Calculated properties

When the reaction Al-O + NH3 → Al-NH2 + H-O of one molecule with one Al-O bond in vitreous Al2O3 (initial state with the molecule next to one 1.83 Å bond chosen for a low-lying saddle point, target Al bound to 5 O, departing O bound to 3 Al at 118° and 148° from the bond) is calculated with r2SCAN+rVV10 (remark: a learned potential made the glass; other bonds change too), the distance from the attacked Al to the leaving O is 3.07 Å, the distance from the attacked Al to the molecule's N is 1.93 Å, the distance from the molecule's N to the transferred H is 1.02 Å and the distance from the leaving O to the transferred H is 2.13 Å.